Computed values

Compound; Symmetry; Case; Functional; Remark; Equilibrium activation energy for diffusion by the Ir vacancy mechanism, relative to its most stable site (Ir-rich limit) [eV]; Equilibrium activation energy for diffusion by the Ir vacancy mechanism, relative to its most stable site (O-rich limit) [eV]
IrO2; #136; tungsten impurity atoms dissolved, element-rich limits at μi = μi(pure element) or where a vacancy formation energy reaches zero, other compounds neglected; PBEsol on r2SCAN geometries; "the same calculation in r2SCAN missed its lab check; this route is in doubt"; 6.51; 3.86